DFT results

Task: estimate the DFT (r2SCAN) result for iodine on the arsenic site (I_As) in c-BAs.
Answer: r_min(I–B), charge state q = +1 2.29 Å and I displacement from the ideal lattice site, charge state +1 0.07 Å